MS-PBEl predicts that hcp Pt (P63/mmc) (remark: doubtful) has a D(E) averaged from about 0.2 eV below to about 0.2 eV above E_F of 1.715 states/eV per atom.
GGA-PBEsol predicts that TaVSi₂As₂ (#99) (+2.4% biaxial strain in the (110) plane) has a D(E) averaged from about 0.2 eV below to about 0.2 eV above E_F of 0.265 states/eV per atom, an energy difference ΔE with respect to the unstrained lattice of 20.35 meV atom⁻¹ and an avg. in-plane stress (+ = tension) of 8.669 GPa.
vdW-DF2 predicts that Mn2FeZnC (P4/mmm) has a D(E) averaged from about 0.2 eV below to about 0.2 eV above E_F of 0.761 states/eV per atom, a spin polarization near the Fermi level of -66.27 % and a maximum site-projected spin moment of 2.402 Bohr magnetons.
HSE gives Sc2InS (R3m) a D(E) averaged from about 0.2 eV below to about 0.2 eV above E_F of 0.386 states/eV per atom and an average v_F of 4.949 10⁵ m/s.
GGA-PBEsol gives MnIr₅ (#65) a D(E) averaged from about 0.2 eV below to about 0.2 eV above E_F of 0.826 states/eV per atom, a spin polarization near the Fermi level of 25.36 % and a maximum site-projected spin moment of 2.315 Bohr magnetons.
DFT-LDA predicts that VWZr2C4 (R-3m) has a D(E) averaged from about 0.2 eV below to about 0.2 eV above E_F of 0.393 states/eV per atom.
HSE gives TaNi₂Zn₃ (#123) a D(E) averaged from about 0.2 eV below to about 0.2 eV above E_F of 0.349 states/eV per atom.
DFT-LDA gives Ta2GaC MAX phase (P63/mmc) a D(E) averaged from about 0.2 eV below to about 0.2 eV above E_F of 0.392 states/eV per atom.
r2SCAN+rVV10 gives Ti2MoTe6 (C2/m) (remark: doubtful) a D(E) averaged from about 0.2 eV below to about 0.2 eV above E_F of 0.352 states/eV per atom.
GGA-PBEsol gives Ni5CuGa4 (P4/mmm) a D(E) averaged from about 0.2 eV below to about 0.2 eV above E_F of 0.471 states/eV per atom.
DFT-LDA predicts that TaFeCo₄ (#216) has a D(E) averaged from about 0.2 eV below to about 0.2 eV above E_F of 1.391 states/eV per atom, a spin polarization near the Fermi level of -56.01 % and a maximum site-projected spin moment of 2.462 Bohr magnetons.
r²SCAN gives In2CdTe2 (P21/m) a D(E) averaged from about 0.2 eV below to about 0.2 eV above E_F of 0.328 states/eV per atom.
r2SCAN+D4 predicts that In2BiSe (R-3m) (remark: doubtful) has a D(E) averaged from about 0.2 eV below to about 0.2 eV above E_F of 0.355 states/eV per atom.
GGA-PBEsol gives TaTi₂Se₆ (#12) (on the lattice of TaSn2Se6) a D(E) averaged from about 0.2 eV below to about 0.2 eV above E_F of 0.687 states/eV per atom, a spin polarization near the Fermi level of 43.40 % and a maximum site-projected spin moment of 0.337 Bohr magnetons.
SCAN predicts that Y2Pb (P4/nmm) (on the lattice of Y2Sb) has a D(E) averaged from about 0.2 eV below to about 0.2 eV above E_F of 0.533 states/eV per atom.
r²SCAN gives δ′-Ti2N (I41/amd) (+0.75% biaxial strain in the (110) plane) a D(E) averaged from about 0.2 eV below to about 0.2 eV above E_F of 0.420 states/eV per atom, an energy difference ΔE with respect to the unstrained lattice of 1.189 meV atom⁻¹ and an avg. in-plane stress (+ = tension) of 2.232 GPa.
GGA-PBEsol gives TaRh (#11) a D(E) averaged from about 0.2 eV below to about 0.2 eV above E_F of 0.665 states/eV per atom, an average v_F of 4.720 10⁵ m/s, a polycrystalline shear modulus in the Voigt-Reuss-Hill approximation of 85.00 GPa, a polycrystalline Young's modulus (Hill) of 229.1 GPa, a Poisson's ratio (Voigt–Reuss–Hill average) of 0.347 and a polycrystalline longitudinal sound velocity of 4.897 km/s.
SCAN gives TaSn2S2Se4 (P3m1) a D(E) averaged from about 0.2 eV below to about 0.2 eV above E_F of 0.267 states/eV per atom.
rMS-RPBEl predicts that titanium carbide (#194) has a D(E) averaged from about 0.2 eV below to about 0.2 eV above E_F of 0.250 states/eV per atom and an average v_F of 4.425 10⁵ m/s.
HSE predicts that RaCr₂Bi₂ (#139) (at 0.5 GPa) has a D(E) averaged from about 0.2 eV below to about 0.2 eV above E_F of 0.327 states/eV per atom and a maximum site-projected spin moment of 4.002 Bohr magnetons.
AM05 predicts that MgCuZn2Se4 (I-42m) has a D(E) averaged from about 0.2 eV below to about 0.2 eV above E_F of 0.643 states/eV per atom.
r²SCAN predicts that Ti₆CoPt (#139) (+2% biaxial strain in the (001) plane, other dimensions held) (remark: doubtful: the average over energy may be far from the value at the Fermi level itself, and can even change the other way) has a D(E) averaged from about 0.2 eV below to about 0.2 eV above E_F of 1.224 states/eV per atom.
HSE gives Pb₄CGe₃ (#156) a D(E) averaged from about 0.2 eV below to about 0.2 eV above E_F of 0.240 states/eV per atom.
optB88-vdW gives TiV₅W₂ (#139) a D(E) averaged from about 0.2 eV below to about 0.2 eV above E_F of 1.575 states/eV per atom.
GGA-PBEsol predicts that Nb₅V₂ (#139) (-3.6% biaxial strain in the (001) plane, other dimensions held) (remark: doubtful: the average over energy may be far from the value at the Fermi level itself, and can even change the other way) has a D(E) averaged from about 0.2 eV below to about 0.2 eV above E_F of 1.367 states/eV per atom.
DFT-LDA predicts that AgBi₃As₂Te₂ (#115) has a D(E) averaged from about 0.2 eV below to about 0.2 eV above E_F of 0.359 states/eV per atom.
r2SCAN+SOC predicts that U2W (I4/mmm) has a D(E) averaged from about 0.2 eV below to about 0.2 eV above E_F of 2.164 states/eV per atom and an average v_F of 2.135 10⁵ m/s.
optB88-vdW predicts that Ag7Al (Fmmm) (+3% shear strain between [010] and [100]) has a D(E) averaged from about 0.2 eV below to about 0.2 eV above E_F of 0.280 states/eV per atom.
MGGAC gives tantalum arsenide (#62) a D(E) averaged from about 0.2 eV below to about 0.2 eV above E_F of 0.372 states/eV per atom.
optB88-vdW gives δ′-NbN (P63/mmc) a D(E) averaged from about 0.2 eV below to about 0.2 eV above E_F of 0.212 states/eV per atom and an average v_F of 4.310 10⁵ m/s.
GGA-PBEsol predicts that Ni₂MoGe₂Si₄ (#21) (on the lattice of Ti2MoGe2Si4) has a D(E) averaged from about 0.2 eV below to about 0.2 eV above E_F of 0.617 states/eV per atom.
OFR2 predicts that Co4Ta2Si3Ge (Amm2) has a D(E) averaged from about 0.2 eV below to about 0.2 eV above E_F of 0.482 states/eV per atom.